DFT results

Task: estimate the r2SCAN ΔSCF result for S on O's site in bixbyite In2O3 in Ia-3 (charge 0, atom: In with 5 O at 2.10 to 2.29 Å and 1 S at 2.49 Å, 2.5 Å from the defect) (remark: such values missed their lab check, which had only other elements).
Answer: In 3d BE shift referenced to the same crystallographic site in the pristine host 0.11 eV, In 3d core-level shift with respect to the site-averaged pristine bulk value 0.12 eV, initial-state term of ΔE_B(In 3d) (defective minus perfect crystal, same site) 0.25 eV and final-state term of the In 3d CLS (referenced to the equivalent site in the defect-free bulk) -0.14 eV

Q: What does LAK ΔSCF on r2SCAN geometries give for an In atom (with a share of the trapped electrons; neighbours O at 2.19, 2.20, 2.27, 2.40 and 2.57 Å; nearest metal In at 2.99 Å; 1.76 Å from the defect) at an O vacancy (charge 0; the missing O was bonded to 4 In; nearest metals In at 1.8 Å, In at 2.0 Å, In at 2.8 Å, In at 2.8 Å and In at 3.7 Å) in amorphous In-Zn oxide (In:Zn = 5:1) (remark: not checked against measurements; a learned potential made the glass; the structure isn't a minimum in HSE06; it may ionize in a larger cell; includes a lasting rearrangement of the glass)?
A: The indium 3d core-level binding energy minus its mean value in the film without defects is -0.31 eV.

Task: estimate the LAK ΔSCF on r2SCAN geometries result for an In atom (neighbours O at 2.07, 2.12, 2.21, 2.23, 2.24 and 2.40 Å; nearest metal Ga at 3.03 Å; 2.66 Å from the defect) at interstitial H (charge +1; as a hydroxyl; nearest metals In at 2.7 Å, Ga at 2.9 Å, In at 2.9 Å, Ga at 3.2 Å and Ga at 3.3 Å) in a-In–Ga–Zn–O with cation ratio In:Ga:Zn = 1:2:1 (remark: not checked against measurements; a learned potential made the glass; includes a lasting rearrangement of the glass; without the cell's charged background, about 0.2 eV higher per unit of positive charge).
Answer: indium 3d core-level binding energy minus its mean value in the film without defects 0.08 eV

Task: estimate the HSE06 ΔSCF on r2SCAN geometries result for an In atom (neighbours O at 2.19, 2.21, 2.21, 2.22 and 2.23 Å; H at 1.78 Å; nearest metal In at 3.11 Å; 1.78 Å from the defect) at an O vacancy holding one H (charge -1; as H on metal; the missing O was bonded to 3 In and 1 Ga; nearest metals Ga at 1.3 Å, In at 1.7 Å, In at 2.6 Å, In at 2.6 Å and In at 3.7 Å) in amorphous oxide of In and Ga in the atomic ratio 3:1 (remark: not checked against measurements; a learned potential made the glass; metals trap two of the electrons, and in HSE06 such forms are almost never as stable as charge +1; without the cell's charged background, about 0.2 eV higher per unit of positive charge).
Answer: indium 3d core-level binding energy minus its mean value in the film without defects -0.06 eV

Task: estimate the LAK ΔSCF on r2SCAN geometries result for an In atom (neighbours O at 2.08, 2.10, 2.19, 2.19 and 2.20 Å; nearest metal Ga at 3.08 Å; 1.92 Å from the defect) at an O vacancy (charge +2; the missing O was bonded to 3 In; nearest metals In at 1.9 Å, In at 2.2 Å, In at 2.6 Å, In at 3.5 Å and In at 3.7 Å) in a-In–Ga–Zn–O with cation ratio In:Ga:Zn = 10:1:1 (remark: not checked against measurements; a learned potential made the glass; the structure isn't a minimum in HSE06; includes a lasting rearrangement of the glass; without the cell's charged background, about 0.2 eV higher per unit of positive charge).
Answer: indium 3d core-level binding energy minus its mean value in the film without defects 0.20 eV

Q: What does LAK ΔSCF on r2SCAN geometries give for an In atom (with a share of the trapped electrons; neighbours O at 2.15, 2.22, 2.23 and 2.23 Å; nearest metal Ga at 2.71 Å; 5.23 Å from the defect) at an O vacancy holding one H (charge -1; as H on metal; the missing O was bonded to 2 Ga and 1 Zn; nearest metals Zn at 1.7 Å, Ga at 1.7 Å, Ga at 2.9 Å, Ga at 3.5 Å and In at 3.8 Å) in amorphous InGaZnO4 of low density (4.75 g/cm³) (remark: not checked against measurements; a learned potential made the glass; metals trap two of the electrons, and in HSE06 such forms are almost never as stable as charge +1; without the cell's charged background, about 0.2 eV higher per unit of positive charge)?
A: The indium 3d core-level binding energy minus its mean value in the film without defects is -0.55 eV.

Task: estimate the HSE06 ΔSCF on r2SCAN geometries result for an In atom (neighbours O at 2.10, 2.11, 2.16, 2.17 and 2.22 Å; nearest metal In at 3.15 Å; 2.14 Å from the defect) at an O vacancy (charge +2; the missing O was bonded to 4 In; nearest metals In at 2.1 Å, In at 2.5 Å, In at 2.6 Å, In at 2.7 Å and Zn at 3.6 Å) in amorphous In-Ga-Zn oxide (In:Ga:Zn = 2:1:1) (remark: not checked against measurements; a learned potential made the glass; without the cell's charged background, about 0.2 eV higher per unit of positive charge).
Answer: indium 3d core-level binding energy minus its mean value in the film without defects 0.57 eV

Task: estimate the HSE06 ΔSCF on r2SCAN geometries result for a complex of fluorine replacing oxygen and indium replacing hafnium in monoclinic hafnium(IV) oxide (charge 0, on the O site with 3 Hf at 2.04 to 2.14 Å, atom: In with 6 O at 2.10 to 2.33 Å and 1 F at 2.37 Å, part of the defect) (remark: such values missed their lab check, which had only other elements).
Answer: In 3d core-level binding energy shift relative to substitutional In on the Hf site in charge state -1 0.47 eV

Task: estimate the LAK ΔSCF on r2SCAN geometries result for an In atom (neighbours O at 2.03, 2.08, 2.10, 2.16 and 2.49 Å; nearest metal Zn at 3.25 Å) in a-In–Ga–Zn–O with cation ratio In:Ga:Zn = 3:1:2 (defect-free quenched configuration #3) (remark: not checked against measurements; a learned potential made the glass).
Answer: indium 3d core-level binding energy minus its mean value in the film without defects -0.17 eV

Task: estimate the LAK ΔSCF on r2SCAN geometries result for an In atom (neighbours O at 2.05, 2.06, 2.09, 2.22 and 2.36 Å; nearest metal Zn at 3.21 Å) in amorphous In-Zn oxide (In:Zn = 1:1) (defect-free, quenched sample 4) (remark: not checked against measurements; a learned potential made the glass).
Answer: indium 3d core-level binding energy minus its mean value in the film without defects 0.30 eV

Q: What does HSE06 ΔSCF on r2SCAN geometries give for an In atom (neighbours O at 2.05, 2.09, 2.19, 2.19, 2.20 and 2.26 Å; nearest metal Zn at 3.03 Å) in a-In–Ga–Zn–O with cation ratio In:Ga:Zn = 4:1:1 (defect-free quenched configuration #3) (remark: not checked against measurements; a learned potential made the glass)?
A: The indium 3d core-level binding energy minus its mean value in the film without defects is -0.50 eV.

Task: estimate the LAK ΔSCF on r2SCAN geometries result for an In atom (with a share of the trapped electrons; neighbours O at 2.14, 2.16, 2.17 and 2.28 Å; nearest metal In at 2.95 Å; 1.53 Å from the defect) at an O vacancy holding one H (charge -1; as H on metal; the missing O was bonded to 2 In, 1 Ga and 1 Zn; nearest metals In at 1.5 Å, In at 1.8 Å, In at 2.6 Å, In at 2.8 Å and Ga at 3.4 Å) in a-In–Ga–Zn–O with cation ratio In:Ga:Zn = 2:3:1 (remark: not checked against measurements; a learned potential made the glass; metals trap two of the electrons, and in HSE06 such forms are almost never as stable as charge +1; without the cell's charged background, about 0.2 eV higher per unit of positive charge).
Answer: indium 3d core-level binding energy minus its mean value in the film without defects -0.30 eV

Task: estimate the LAK ΔSCF on r2SCAN geometries result for an In atom (with a share of the trapped electrons; neighbours O at 2.09, 2.12 and 2.15 Å; nearest metal Zn at 2.65 Å; 2.56 Å from the defect) at interstitial H (charge -1; as a hydroxyl; nearest metals In at 2.5 Å, In at 2.6 Å, Zn at 2.6 Å, Zn at 2.8 Å and In at 2.9 Å) in a-In–Ga–Zn–O with cation ratio In:Ga:Zn = 1:1:2 (remark: not checked against measurements; a learned potential made the glass; metals trap two of the electrons, and in HSE06 such forms are almost never as stable as charge +1; without the cell's charged background, about 0.2 eV higher per unit of positive charge).
Answer: indium 3d core-level binding energy minus its mean value in the film without defects -0.51 eV

Q: What does HSE06 ΔSCF on r2SCAN geometries give for the metal atom (of those within 4 Å) whose 1s level changes most at an O vacancy (charge +2) in a-In–Ga–Zn–O with cation ratio In:Ga:Zn = 2:1:3 (remark: not checked against measurements; a learned potential made the glass; without the cell's charged background, about 0.2 eV higher per unit of positive charge)?
A: The mean shift in In 3d core-electron binding energy (ΔCEBE) across 4 sites where the atom is indium, measured from that element's average in the defect-free film is 0.13 eV, the In 3d XPS binding-energy shift from the element's average in the defect-free film (lowest of 4 sites occupied by In) is -0.06 eV and the maximum ΔE_B(In 3d) over 4 In-occupied sites, referenced to the mean for In in the defect-free film is 0.55 eV.

Task: estimate the r2SCAN ΔSCF result for a metal with a share of the trapped electrons at an O vacancy holding one H (charge -1; with two electrons trapped on metals) in a-In–Ga–Zn–O with cation ratio In:Ga:Zn = 3:2:1 (remark: not checked against measurements; a learned potential made the glass; without the cell's charged background, about 0.2 eV higher per unit of positive charge; most sites may ionize in a larger cell; some sites include a lasting rearrangement of the glass; most sites are probably less stable than at charge +1).
Answer: mean shift in In 3d core-electron binding energy (ΔCEBE) across 9 sites where the atom is indium, measured from that element's average in the defect-free film -0.51 eV, In 3d XPS binding-energy shift from the element's average in the defect-free film (lowest of 9 sites occupied by In) -0.92 eV and maximum ΔE_B(In 3d) over 9 In-occupied sites, referenced to the mean for In in the defect-free film -0.07 eV

Q: What does LAK ΔSCF on r2SCAN geometries give for an In atom (with a share of the trapped electrons; neighbours O at 2.09, 2.11, 2.11 and 2.13 Å; nearest metal In at 2.83 Å; 2.08 Å from the defect) at an O vacancy holding one H (charge -1; as H on metal; the missing O was bonded to 2 In and 1 Ga; nearest metals In at 1.8 Å, In at 2.1 Å, Ga at 2.1 Å, In at 3.7 Å and Ga at 3.7 Å) in amorphous oxide of In and Ga in the atomic ratio 1:1 (remark: not checked against measurements; a learned potential made the glass; metals trap two of the electrons, and in HSE06 such forms are almost never as stable as charge +1; without the cell's charged background, about 0.2 eV higher per unit of positive charge)?
A: The indium 3d core-level binding energy minus its mean value in the film without defects is -0.38 eV.